With r2SCAN+rVV10, we obtain for Ca<sub>6</sub>TeSe<sub>5</sub> (C2/m, #12) a volume per atom of 26.8 Å³/atom.
Calculations on SrLa8Co2 (C2/m) with r2SCAN yield a volume per atom of 33.3 Å³/atom.
With r2SCAN, we obtain for CaMg<sub>2</sub>Pd<sub>2</sub> (P4/mbm, #127) a volume per atom of 19.1 Å³/atom.
Calculations on perovskite SrHfS3 (Pnma) with r2SCAN yield a volume per atom of 22.8 Å³/atom.